* YSc2In2N5 (Cmmm): SevenNet-l3i5 (machine-learned potential) VRH shear modulus G 94.24 GPa, Hill-averaged Young's modulus 237.8 GPa, highest Γ-point phonon frequency of the simulation cell 568.4 1/cm, energy per atom referenced to the I4mm atomic arrangement 3.879 meV/atom, Poisson's ratio (Voigt–Reuss–Hill average) 0.262, isotropic aggregate VP 6.875 km s⁻¹